DFT results

Task: estimate the EAM (force field) result for intermetallic FeCo₅Pt₆ [Cmmm] (+3% biaxial strain in the (001) plane).
Answer: volume 13.2 Å³/atom

Q: What does rSCAN give for intermetallic Be₅Fe₂Al₄ [C2/m] (+2.4% biaxial strain in the (001) plane)?
A: The theoretical band gap is 0.00 eV.

Task: estimate the MACE-MPA-0 (machine-learned potential) result for VFeC (vanadium iron carbide) [P3m1] (+1.6% uniaxial strain along [0001]).
Answer: volume 10.0 Å³/atom

Task: estimate the GFN1-xTB (tight binding) result for Ti₃CN₂ [C2/m] (-3% biaxial strain in the (001) plane).
Answer: energy relative to the unstrained cell 23.93 meV/atom and mean in-plane stress, positive in tension -14.54 GPa

Q: What does DFT (PBEsol) give for Nb₃Si (niobium silicide) [Pm-3m]?
A: The lowest optical phonon at the zone centre (negative if imaginary) is 206.2 cm⁻¹.

Task: estimate the HSE06 hybrid DFT result for ScLuAl₂S₆ (scandium lutetium aluminum sulfide) [P2₁/c].
Answer: theoretical band gap 1.94 eV

Q: What does LAK give for MgHf₂O₅ (magnesium hafnium oxide) [Cmcm] (on the lattice of MgTi2O5)?
A: The mean electron mass is 0.63 m_e.

Q: What does PET-MAD-S 1.6 (machine-learned potential) give for a freestanding sheet of Sc₂Te₃ (scandium telluride) (-2% uniaxial strain along a shortest lattice vector)?
A: The energy relative to the unstrained cell is 2.736 meV/atom and the uniaxial stress, positive in tension is -1.512 N/m.